DFT results

HSE06 gives KNa$_{7}$Ba$_{4}$Mg$_{4}$(PO$_{4}$)$_{8}$ (P1) a calculated band gap of 7.02 eV. r²SCAN+U predicts that Ruddlesden-Popper BaLa$_{2}$Fe$_{2}$O$_{7}$ has a calculated band gap of 2.76 eV.